Calculated properties

We ran optB88-vdW//rev-vdW-DF2 on the dissociation of adsorbed HCO into adsorbed CO and H on Ru(101̄1) (remark: the same calculation in rev-vdW-DF2 missed its lab check) and found that its activation energy (Ea) relative to the adsorbed reactant state is 0.59 eV.
We ran RPBE//rev-vdW-DF2 on the dissociation of adsorbed MoF₃ into adsorbed MoF₂ and F on Mo(321) and found that its activation energy (Ea) relative to the adsorbed reactant state is 0.01 eV.